Task: estimate the r2SCAN result for a neutral Au-on-Sc antisite defect (14-fold site) in MgSc3Au2 (P4/mmm) (simulation box of 54 atoms).
Answer: near-Fermi-level density of states (DOS, window half-width ≈ 0.4 eV) 0.728 states/eV per atom

Q: What does r2SCAN give for a neutral Zr-on-Au antisite in Zr4AuGa (P4/mcc) (24-atom cell)?
A: The near-Fermi-level density of states (DOS, window half-width ≈ 0.4 eV) is 1.072 states/eV per atom.

Task: estimate the HSE06 result for substitutional P on the Si site (site 2 of 6) in GeSi3C3Sn (P3m1) (P doping level: 5.56%).
Answer: near-Fermi-level density of states (DOS, window half-width ≈ 0.4 eV) 0.083 states/eV per atom

Q: What does PBEsol give for Ba5Ga2Al3Sn (P-6m2)?
A: The near-Fermi-level density of states (DOS, window half-width ≈ 0.4 eV) is 0.499 states/eV per atom.

Q: What does LDA give for a neutral Si-on-Se antisite (site 2 of 2) in Y4SiSe3 (I4/mmm) (32-atom cell)?
A: The near-Fermi-level density of states (DOS, window half-width ≈ 0.4 eV) is 0.299 states/eV per atom.

Task: estimate the LDA result for Se substituting for S in ZrPS (C2/m) (1 in 10).
Answer: near-Fermi-level density of states (DOS, window half-width ≈ 0.4 eV) 0.199 states/eV per atom

Task: estimate the PBEsol result for a neutral V vacancy (15-fold site) in V5P3 (P63/mcm) (32-atom cell).
Answer: near-Fermi-level density of states (DOS, window half-width ≈ 0.4 eV) 0.871 states/eV per atom

Q: What does PBEsol give for a neutral vacant Si site in BaAu3Si (R3) (simulation box of 35 atoms)?
A: The near-Fermi-level density of states (DOS, window half-width ≈ 0.4 eV) is 0.326 states/eV per atom.